Simulation summary

formula & case & theory & zero-point energy [kJ/mol] & coordination number of the Te center \\
\hline
[TeO$_2$F$_2$]²⁻ dianion in the aqueous phase & seesaw geometry, singlet state & B3LYP-D4/C-PCM with no outer waters & 18.6 & 4 \\